Simulation summary

AuCN (gold(I) cyanide) (space group P6mm); r2SCAN with spin-orbit coupling; share of the conduction edge's spins on one axis in r2SCAN: 100 %; spin splitting at the conduction edge in r2SCAN: 26 meV; share of the valence edge's spins on one axis in r2SCAN: 100 %; spin splitting at the valence edge in r2SCAN: 5 meV; Rashba coefficient of the conduction edge in r2SCAN: 0.93 eV Å
GeBr₂ (germanium dibromide) (space group Pbcn); r2SCAN, averaged at 300 K; mean hole mass: 0.54 mₑ
AlZnNa₂H₂ (space group R3m); r2SCAN; density: 2.25 g/cm³; cohesive energy: 2.07 eV/atom; states at Fermi level: 0.215 per eV per atom
CrLuSeS (space group Cm); r2SCAN; density-of-states mass of the electrons: 1.21 mₑ; electron mass in the lightest direction: 0.43 mₑ; electron mass in the heaviest direction: 4.79 mₑ; electrons' distance to the next band at their edge: 0.92 eV; density-of-states mass of the holes: 1.46 mₑ; hole mass in the lightest direction: 1.17 mₑ
CdAg₂TeI₂ (space group Imm2), carriers: electrons; HSE06 with spin-orbit coupling where it matters; mean electron effective mass: 0.18 electron masses
Th₂La (space group P3̄m1); r2SCAN; formation energy: 0.01 eV per atom
KGe₃TaO₉ (space group P6̄c2); HSE06; calculated band gap: 5.61 eV
Y₂O₂Te (yttrium oxytelluride) (space group I4/mmm); r2SCAN; net magnetic moment: 0.00 μB per atom
Ca(OH)I (space group P3m1); r2SCAN+rVV10; formation energy: -1.98 eV per atom
Al₄Ru₂Th₃ (space group P6̄); r2SCAN; volume: 21.1 Å³ per atom
CdBi₂GeO₆ (space group Cc); HSE06 with spin-orbit coupling; Rashba coefficient of the conduction edge in HSE06: 0.65 eV Å; share of the conduction edge's spins on one axis in HSE06: 82 %; overall share of the conduction edge's spins on one axis in HSE06: 73 %; valley splitting of the valence edge in HSE06: 0.000 meV; excess of the least direct gap over the band gap with spin-orbit coupling in HSE06: 0.02 eV
Li₄FeN₂ (lithium nitridoferrate(II)) (space group Immm); r2SCAN; largest atomic moment: 2.98 μB; magnetisation: 0.53 T
PtZrGe (space group Pnma); r2SCAN; formation energy: -1.06 eV per atom
Ta₂LaSrN₅ (space group P4/mmm); PBEsol; formation energy: -1.37 eV per atom
NiFeSb₂ (space group P3̄m1); r2SCAN; spin polarisation of the current, negative for the minority spin: 0.0 %; lowest plasma frequency of any direction: 4.14 eV; highest plasma frequency of any direction: 4.79 eV; resistivity times mean free path: 12.0 10⁻¹⁶ Ω m²; resistivity times mean free path, along the best axis: 11.1 10⁻¹⁶ Ω m²; resistivity times mean free path, along the worst axis: 14.2 10⁻¹⁶ Ω m²
SnCaCs₂O₄ (space group P2/c); r2SCAN; electronic permittivity by r2SCAN: 3.82
K₂ZnBr₄ (potassium tetrabromozincate) (space group P2₁); r2SCAN+rVV10; formation energy: -1.60 eV per atom
Al₄HfC₄ (space group P3̄m1); r2SCAN; shear modulus: 135.5 GPa; Young's modulus: 328 GPa
LuTaO4 (space group C2/c), temperature: 300; Boltzmann equation in PET-MAD, on a structure that the potential relaxed and DFT didn't; mean lattice thermal conductivity at 300 K by the Boltzmann equation in a learned potential: 5.67 W/(m K); lattice thermal conductivity in its best direction at 300 K by the Boltzmann equation in a learned potential: 6.96 W/(m K); lattice thermal conductivity in its worst direction at 300 K by the Boltzmann equation in a learned potential: 3.84 W/(m K); ratio of the best direction's lattice thermal conductivity to the worst's at 300 K by the Boltzmann equation in a learned potential: 1.81; mean lattice thermal conductivity with one isotope of each element at 300 K by the Boltzmann equation in a learned potential: 5.67 W/(m K); mean width of the phonons, as a share of their frequency, at 300 K by the Boltzmann equation in a learned potential: 2.3 %
PdP₃ (palladium triphosphide) (space group Im3̄); r2SCAN; density: 4.84 g/cm³; energy above competing phases: 81 meV/atom; cohesive energy: 3.86 eV/atom; states at Fermi level: 0.48 per eV per atom [lab value: density = 5.787 g/cm³ (x-ray)]
coesite (silica); r2SCAN; mean electron effective mass: 0.48 electron masses [lab value: SiO2 (amorphous): electron mass = 0.5 m_e (film, tunnelling effective mass, thermally grown thin oxide, Fowler-Nordheim tunnelling)]
Rh₂Ge₃Te₃ (space group R3̄); r2SCAN+rVV10; volume: 22.5 Å³ per atom
Mg5Ti2Si2C (space group P-3m1); r2SCAN; formation energy: -0.27 eV per atom
AgNa₂Sb (space group Cmcm); r2SCAN+rVV10 with independent particles and r2SCAN+rVV10's gap, at long wavelengths; long-wave birefringence by independent particles: 0.817; long-wave refractive index by independent particles: 3.37